Simulation summary

When the reaction Co(CO)3(NO)(g) + 9/2 SiH2Cl2(g) → CoSi2(s) + 5/2 SiCl2(g) + 3 CO(g) + 4 HCl(g) + NH3(g) + H2O(g) is calculated with RPBE//rev-vdW-DF2 (remark: this method missed its lab check, putting depositions too far uphill), the ΔE_rxn (electronic) is 4.38 eV, the thermodynamic driving force as ΔG of reaction at 200 °C, each gas at 1 bar is 0.51 eV, the thermodynamic driving force as ΔG of reaction at 300 °C, each gas at 1 bar is -0.30 eV and the thermodynamic driving force as ΔG of reaction at 400 °C, each gas at 1 bar is -1.10 eV.
When the reaction MoBr4(g) + SiH4(g) → Mo(s) + SiBr4(g) + 2 H2(g) is calculated with optB88-vdW//rev-vdW-DF2 (remark: this method missed its lab check, putting depositions too far uphill), the ΔE_rxn (electronic) is -1.92 eV, the thermodynamic driving force as ΔG of reaction at 200 °C, each gas at 1 bar is -2.25 eV, the thermodynamic driving force as ΔG of reaction at 300 °C, each gas at 1 bar is -2.31 eV and the thermodynamic driving force as ΔG of reaction at 400 °C, each gas at 1 bar is -2.37 eV.